IrAl (Pm-3m), Fe on Ir's site
functional: RPBE on r2SCAN geometries
μ(Fe): 0.65 Bohr magnetons

Re (rhenium) (P63/mmc), Fe diffusion via vacancies, replacing rhenium, with a rhenium-site vacancy as its partner
functional: optB86b-vdW on r2SCAN geometries
local magnetic moment on Fe in the transition state: 0.45 Bohr magnetons

WN (tungsten mononitride) (Pm-3m), Fe_W center
functional: PBEsol on r2SCAN geometries
μ(Fe): 0 Bohr magnetons

Zr (zirconium) (P63/mmc), diffusion of interstitial Fe
functional: r2SCAN meta-GGA
local magnetic moment on Fe in the transition state: 0 Bohr magnetons
relaxation volume at the saddle point: 12.5 Å^3
shortest Fe–Zr separation in the transition-state geometry: 2.26 Å